Computed values

We ran r2SCAN+rVV10 on the rock-salt scandium arsenide (100) surface and found that its surface energy is 0.91 J/m2.
We ran r2SCAN+rVV10 on the CaLiSb (110) surface (F-43m, no. 216) and found that its surface energy is 0.48 J/m2.
When the PdCs<sub>2</sub>C<sub>2</sub> (11-20) surface (P-3m1, no. 164) is calculated with DFT (r2SCAN), the surface energy is 0.31 J/m2.
When the (110) surface of Li3Pb (Fm-3m) is calculated with DFT (r2SCAN), the surface energy is 0.64 J/m2.
When the (001) surface of TbTa2Os2 (I4/mmm) is calculated with DFT (r2SCAN), the surface energy is 1.83 J/m2.
We ran DFT (r2SCAN) on the (100) surface of BaAu2Zn3 (C2/m) and found that its surface energy is 0.68 J/m2.
When the OsTi<sub>3</sub>Zr<sub>2</sub> (10-14) surface (R-3m, no. 166) is calculated with DFT (r2SCAN), the surface energy is 2.20 J/m2.
When the Al<sub>3</sub>PtTi<sub>2</sub> (010) surface (Cmmm, no. 65) is calculated with DFT (r2SCAN), the surface energy is 1.84 J/m2.
When the Al<sub>2</sub>Ge<sub>2</sub>O<sub>7</sub> (110) surface (C2/c, no. 15) is calculated with DFT (r2SCAN), the surface energy is 1.28 J/m2.
When the ordered Hg<sub>0.25</sub>Cd<sub>0.75</sub>O (210) surface (Pmn2<sub>1</sub>, no. 31) is calculated with DFT (r2SCAN), the surface energy is 0.77 J/m2.
We ran DFT (r2SCAN) on the HgNaGe (010) surface (P2<sub>1</sub>/c, no. 14) and found that its surface energy is 0.47 J/m2.
We ran DFT (r2SCAN) on the magnesium zirconate (310) surface (I4/mcm, no. 140) (remark: perhaps lowered by a distortion) and found that its surface energy is 0.13 J/m2.
We ran DFT (PBEsol) on the Pt<sub>3</sub>Si (021) surface (Pnma, no. 62) and found that its surface energy is 1.79 J/m2.
We ran DFT (r2SCAN) on the (310) facet of Y₈MnSc₁₈N₂₇ (C2/m) and found that its surface energy is 2.45 J/m2.
We ran DFT (r2SCAN) on the BiK<sub>3</sub>O<sub>4</sub> (001) surface (P-1, no. 2) and found that its surface energy is 0.40 J/m2.
When the (010) surface of Ag2Zn2Al (C2/c) is calculated with DFT (r2SCAN), the surface energy is 0.87 J/m2.
When the (100) surface of MgHgSn2P4 (I-4) is calculated with r2SCAN+rVV10, the surface energy is 0.80 J/m2.
We ran r2SCAN+U+rVV10 on the V<sub>2</sub>TiO<sub>4</sub> (210) surface (Fd-3m, no. 227) and found that its surface energy is 1.95 J/m2.
We ran DFT (r2SCAN) on the Zn<sub>3</sub>Fe<sub>5</sub> (221) surface (Cmmm, no. 65) and found that its surface energy is 1.87 J/m2.
We ran DFT (r2SCAN) on the Ga<sub>3</sub>Fe<sub>5</sub>Ge<sub>2</sub> (110) surface (C2/m, no. 12) and found that its surface energy is 0.89 J/m2.
We ran r2SCAN+rVV10 on the titanium dioxide-II (120) surface (Pbcn, no. 60) and found that its surface energy is 1.41 J/m2. In experiments on TiO2 (rutile, P42/mnm), the mean surface energy is 2.2 J/m² (calorimetry).
We ran DFT (r2SCAN) on the Y<sub>2</sub>LaGe<sub>4</sub> (110) surface (Immm, no. 71) and found that its surface energy is 0.88 J/m2.
When the (1-10) surface of La8BiSc7O24 (P-1) is calculated with DFT (r2SCAN), the surface energy is 1.08 J/m2.
When the (111) surface of LuPt3B (P4mm) is calculated with DFT (r2SCAN), the surface energy is 1.54 J/m2.